Simulation summary

At the HISS level, one F atom replacing one O atom in a-InGaZnO4 (fourfold-coordinated O site, originally 1.85 Å from Ga, 2.05 Å from Zn, 2.16 and 2.55 Å from two In) (remark: a learned potential made the glass; not checked against measurements; one site in one model) shows an energy change on filling the oxygen vacancy from ½F2 (charge 0 before and +1 after, Fermi level at the conduction band edge, negative if favourable) of -4.79 eV and an energy change on filling the oxygen vacancy from ½F2 (charge +2 before and +1 after, Fermi level at the conduction band edge, negative if favourable) of -5.55 eV.